{"compound": "Y2CoZn", "space_group": "P4/mmm, no. 123", "system": "(110)-oriented surface, 9.6-Å-thick slab", "method": "HSEsol", "calculated electronic band gap [eV]": 0.00}
{"compound": "L12 Pd3Sn", "space_group": "Pm-3m, no. 221", "system": "(311)-oriented surface, 7.2-Å-thick slab", "method": "DFT (PBEsol)", "average nearest-neighbor distance [angstrom]": 2.662, "separation of the film's two opposite outermost atomic planes [angstrom]": 5.759, "shortest interatomic distance [angstrom]": 2.639}
{"compound": "VNi6Ge6", "space_group": "P6/mmm", "system": "(10-11) surface, 3.8 Å film", "method": "DFT (r2SCAN)", "average nearest-neighbor distance [angstrom]": 2.303, "separation of the film's two opposite outermost atomic planes [angstrom]": 4.290, "shortest interatomic distance [angstrom]": 2.213}
{"compound": "Mg3Ga", "space_group": "Pmmn, no. 59", "system": "Sn substitutional on Ga, 1/8 substitution", "method": "hybrid DFT (HSE06)", "DOS within ~0.4 eV of EF [states/eV per atom]": 0.362}
{"compound": "HZO", "space_group": "I41md, no. 109", "system": "neutral O vacancy (site 1 of 5), supercell size: 24 atoms, reference: pure elements", "method": "optB86b-vdW", "remark": "doubtful: it includes the strain energy of another functional's geometry", "energy of formation [eV]": 6.28}
{"compound": "MgCdZn2Te4", "space_group": "P3m1, no. 156", "system": "(11-20)-oriented surface, 4.4-Å-thick slab", "method": "DFT-LDA", "calculated lowest direct bandgap [eV]": 2.808}
{"compound": "SrNi6P2", "space_group": "P4/mmm, no. 123", "system": "neutral Ni-on-P antisite, 36 atoms/cell", "method": "DFT (PBEsol)", "DOS within ~0.4 eV of EF [states/eV per atom]": 1.194, "spin polarisation near the Fermi level [%]": -1.65, "max. atomic spin moment ms [Bohr magnetons]": 0.041}
{"compound": "PdAu2Zn2", "space_group": "R-3m", "system": "neutral Au-on-Zn antisite, 35-atom cell, from the pure elements", "method": "SevenNet-l3i5 (machine-learned potential)", "energy of formation [eV]": 0.58}
{"compound": "CaZnSbH", "space_group": "R-3m, no. 166", "system": "(11-20)-oriented surface, 6.5-Å-thick slab", "method": "hybrid DFT (HSE06)", "conduction band minimum below the vacuum level [eV]": 3.28}
{"compound": "Pt2Cu", "space_group": "I4/mmm", "system": "(001) surface, 16.7 Å film", "method": "DFT (r2SCAN)", "specific surface energy [J m⁻²]": 1.98}
{"compound": "BaIn2Sb", "space_group": "P4mm, no. 99", "system": "neutral Sb vacancy, supercell size: 32 atoms, reference: pure elements", "method": "DFT (r2SCAN)", "energy of formation [eV]": 1.90}
{"compound": "MoN", "space_group": "P31c", "system": "As substituting for Mo (site 1 of 2), 1 in 24", "method": "DFT-LDA", "remark": "doubtful: it includes the strain energy of another functional's geometry", "substitutional energy [eV]": 4.66}
{"compound": "Mg2YSnN", "space_group": "P4/mmm, no. 123", "system": "neutral Y vacancy, supercell size: 30 atoms, reference: pure elements", "method": "DFT (r2SCAN)", "energy of formation [eV]": 4.69}
{"compound": "chalcopyrite zinc tin arsenide", "system": "Mo substitutional on Sn, 1/8 substitution", "method": "Hartree-Fock", "total spin moment per cell [Bohr magnetons]": 2, "max. atomic spin moment ms [Bohr magnetons]": 2.119}
{"compound": "Y3Cu3Al2In", "space_group": "Amm2, no. 38", "method": "DFT (r2SCAN)", "calculated electronic band gap [eV]": 0.00}
{"compound": "LaY4Al5", "space_group": "P4/mmm", "system": "neutral Y vacancy (site 1 of 2), 40-atom cell, from the pure elements", "method": "DFT (r2SCAN)", "energy of formation [eV]": 1.68}
{"compound": "Y2MnGa3", "space_group": "P63/mmc, no. 194", "system": "(10-10)-oriented surface, 4.8-Å-thick slab", "method": "DFT (PBEsol)", "work function Φ [eV]": 3.07}
{"compound": "Co3RhAs4S4", "space_group": "R3, no. 146", "method": "HLE17", "direction-averaged hole mass mh (harmonic mean) [m_e]": 0.455, "median energy of optical excitations [eV]": 2.574}
{"compound": "YPd2Sb", "space_group": "P63/mmc, no. 194", "system": "neutral Sb vacancy, supercell size: 32 atoms, reference: pure elements", "method": "SevenNet-l3i5 (machine-learned potential)", "energy of formation [eV]": 2.22}
{"compound": "MgCdSn4O6", "space_group": "Cm, no. 8", "system": "neutral Sn vacancy (site 4 of 4), supercell size: 36 atoms, reference: pure elements", "method": "r2SCAN+D3(BJ)", "energy of formation [eV]": 2.32}
{"compound": "TaRh7", "space_group": "Fm-3m, no. 225", "system": "neutral Ta-on-Rh antisite (next to 12 Rh), 32-atom supercell, Rh-rich conditions", "method": "MACE-MPA-0 (machine-learned potential)", "energy of formation [eV]": -0.29}
{"compound": "Mg4IrRh3", "space_group": "R-3m, no. 166", "method": "hybrid DFT (HSE06)", "remark": "doubtful: it includes the strain energy of another functional's geometry", "E_form [eV per atom]": -0.54}
{"compound": "Ca3MnGa3Ge2", "system": "(10-10) film, slab thickness of about 12 Å, indexed in the ordered cell, Ca atoms nearest the surface replaced with Mg", "method": "DFT (PBEsol)", "work function Φ [eV]": 4.01}
{"compound": "In5Al", "space_group": "Cmmm, no. 65", "system": "neutral interstitial H, 36-atom supercell, In-rich conditions", "method": "rev-vdW-DF2", "remark": "doubtful: it includes the strain energy of another functional's geometry", "energy of formation [eV]": 0.69}